First-principles data

[GGA-PBEsol] Ag3SiF7 (Cm, monoclinic) (remark: doubtful): mh* (harmonic average over directions) = 3.004 m0
[r²SCAN] Ta4CN3 (P2/m, monoclinic): electronic DOS in a window of about ±0.2 eV centered on the Fermi energy = 0.290 states/eV per atom
[HSE] Au2HgCl2Br2 (C2), on the lattice of Ag2HgCl2Br2: computed band gap Eg = 2.57 eV
[r²SCAN] HfFe4Pd (F-43m, cubic): ΔEf = -0.18 eV per atom